{"compound": "ZrIr₂Zn", "space_group": "P4/mmm", "method": "r2SCAN meta-GGA", "D(E) averaged from about 0.2 eV below to about 0.2 eV above E_F [states/eV per atom]": 0.216, "mean Fermi speed [10⁵ m/s]": 6.000}
{"compound": "Pd₂Si₃", "space_group": "P6₃/mmc", "system": "under uniaxial strain of +2.4% in the [0001] direction", "method": "DFT-LDA", "D(E) averaged from about 0.2 eV below to about 0.2 eV above E_F [states/eV per atom]": 0.288, "E_strain [meV per atom]": 5.678, "uniaxial stress σ (positive in tension) [GPa]": 4.709}
{"compound": "ordered Mg₀.₅Zn₀.₅Zr₂", "space_group": "P4/mmm", "method": "r2SCAN meta-GGA", "D(E) averaged from about 0.2 eV below to about 0.2 eV above E_F [states/eV per atom]": 0.898, "Drude plasma energy ħω_p averaged over directions [eV]": 3.426, "bare in-plane plasma frequency ω_p,ab [eV]": 3.719, "c-axis Drude plasma frequency [eV]": 2.748, "orientationally averaged ρλ figure of merit [10⁻¹⁶ Ω m²]": 14.74, "ρ_0λ within the basal plane [10⁻¹⁶ Ω m²]": 12.32}
{"compound": "ordered AgSi₀.₅Sn₀.₅", "space_group": "P4/mmm", "method": "SCAN+rVV10", "D(E) averaged from about 0.2 eV below to about 0.2 eV above E_F [states/eV per atom]": 0.327}